silylated α-cristobalite SiO₂(101) (OSiMe3 coverage 2.4 nm⁻², OH coverage 2.4 nm⁻²), band of the antisymmetric Si-C stretch of CH3 bonded to Si (mixed with the rock of CH3 bonded to Si; 3 modes per cell), 1.6 nm² cell; rev-vdW-DF2 (remark: such values missed their lab check in r2SCAN+rVV10; one of several forms of this termination; less sure, as it couples to atoms that were held); ω_harm (intensity-weighted mean): 679 cm⁻¹
beta-N₄Si₃, P_Si–Ti_Si center, charge -2, C1 symmetry, local vibrational mode: the only one found about its light atoms, mostly of atoms other than the defect's P, in a phonon gap; DFT-r2SCAN (remark: its lab check passed, but had no case like this); harmonic frequency: 796 cm⁻¹; ν̃_harm (¹⁴N → ¹⁵N at an N 1.74 Å from the defect P): 783 cm⁻¹